First-principles data

With r2SCAN+rVV10, we obtain for a neutral vacancy on the palladium sublattice (V_Pd) (14-fold site) in tetragonal MgYPd5P2 (P4/mmm, #123) (36-atom cell, chemical potentials of the pure elements) a formation energy of 1.94 eV. Calculations on tantalum-site titanium (Ti_Ta) (site 3 of 3) in monoclinic Ta5Mo3 (C2/m, #12) (1 in every 15 substituted) with DFT-PBEsol yield a substitution energy of 0.15 eV. Calculations on monoclinic ordered Hf0.5Zr0.5Sn3S8 (Cm, #8) with PET-MAD-S 1.6+D3(BJ) (machine-learned potential) yield a volume of 22.9 Å³/atom. Calculations on a neutral Cu interstitial in K2WCl4Br2 (I4/m) (36-atom cell) with DFT-HSE06 (remark: doubtful) yield a spin polarisation near the Fermi level of 13.82 % and a net spin moment of the cell of 0.813 μB. With DFT-r2SCAN, we obtain for Bi substituting for Te (site 2 of 4) in Cd4ZnSTe4 (Cm) (1 in 12) a substitution energy of 2.09 eV. Calculations on gallium-site germanium (Ge_Ga) in rhombohedral Ca3Ir2Ga (R-3c, #167) (1 in every 4 substituted) with rev-vdW-DF2 yield a density of states within about 0.4 eV of the Fermi level of 0.522 states/eV per atom. With DFT-r2SCAN, we obtain for the (110) cubic TiPdNiAl surface (F-43m, #216) (10.6-Å-thick slab) a work function of 4.33 eV. With HSE03, we obtain for Hf substituting for Cu in TiCu2Al (Fm-3m) (1 in 16) a density of states within about 0.4 eV of the Fermi level of 0.431 states/eV per atom. With MS-B86bl, we obtain for tetragonal La2AgGa2 (P4/mbm, #127) a density of states within about 0.2 eV of the Fermi level of 0.910 states/eV per atom. Calculations on the (001) tetragonal Y2ZrAs3 surface (I4/mmm, #139) (16.8-Å-thick slab) with DFT-HSE06 yield a calculated band gap of 0.00 eV. With r2SCAN+D3(BJ), we obtain for monoclinic ordered As2Te1.5S1.5 (Cm, #8) a mean distance from Te to its 3 nearest neighbours of 2.770 Å and a mean distance from S to its 3 nearest neighbours of 2.574 Å. With DFT-r2SCAN, we obtain for the (100) surface of Cs2IrFCl5 (I4mm) (7.1 Å film) a calculated band gap of 0.38 eV. Calculations on a neutral vacancy on the zinc sublattice (V_Zn) (site 2 of 5) in monoclinic CdZn5O6 (Cm, #8) (24-atom cell, chemical potentials of the pure elements) with DFT-HSE06 (remark: doubtful: it includes the strain energy of another functional's geometry) yield a formation energy of 6.64 eV. Calculations on the (010) surface of Ca3Zn2Si4 (C2/m) (6.1 Å film) with DFT-PBEsol (remark: doubtful: the cell's symmetry or starting geometry may have kept it from a lower structure) yield a work function of 3.80 eV. Calculations on Ta2ZnBr2Cl4 (C2/m) with DFT (LDA) (remark: doubtful: it includes the strain energy of another functional's geometry) yield a formation energy of -1.16 eV/atom. Calculations on a neutral vacancy on the silicon sublattice (V_Si) (site 3 of 3) in tetragonal Y2Ir3GaSi4 (P-4m2, #115) (30 atoms/cell) with DFT-r2SCAN yield a largest shift of a host atom of 2.156 Å. With DFT-r2SCAN, we obtain for a neutral vacancy on the aluminum sublattice (V_Al) (next to 6 Al, 4 Ni and 4 Pt) in orthorhombic Pt3Ni2CuAl6 (Cmmm, #65) (24 atoms/cell) (remark: doubtful: a label or description may not fit the structure that was computed) a mean outward shift of the defect site's first shell of neighbours of 0.002 Å. With PET-OMat-S+D3(BJ) (machine-learned potential), we obtain for triclinic ordered Cd0.8Mg0.2S0.2Te0.8 (P1, #1) a volume of 32.1 Å³/atom. With r2SCAN+SOC, we obtain for a neutral vacancy on the germanium sublattice (V_Ge) in hexagonal Zr4GaGeC2 (P-6m2, #187) (32 atoms/cell) a density of states within about 0.4 eV of the Fermi level of 0.387 states/eV per atom. Calculations on the (010) monoclinic MnBSi surface (P21/m, #11) (5.7-Å-thick slab) with DFT-PBEsol yield a mean distance to the nearest neighbour of 1.919 Å, a distance between the film's outermost nuclei of 4.531 Å and a shortest distance between two atoms of 1.711 Å. With BEEF-vdW, we obtain for molybdenum-site bismuth (Bi_Mo) (site 1 of 2) in orthorhombic ordered W0.5Mo0.5S1.5Se0.5 (Imm2, #44) (1 in every 4 substituted) a calculated widest gap near the Fermi level of 0.343 eV and a calculated gap between filled and empty levels of 0.000 eV. With DFT-HSE06, we obtain for the (100) surface of Pb5Se4Te (Immm) (8.7 Å film) an ionization energy of 4.76 eV. Calculations on the (110) surface of SmH2 (Fm-3m) (9.6 Å film) with DFT-r2SCAN yield a calculated band gap of 0.00 eV. Calculations on Na substituting for Hg in cinnabar-type HgSe (P3221) (1 in 12) with DFT-HSE06 yield a calculated widest gap near the Fermi level of 1.471 eV and a calculated gap between filled and empty levels of 0.000 eV. Measurements on undoped HgSe (F-43m) find a band gap of 0.0 eV (zero-gap material).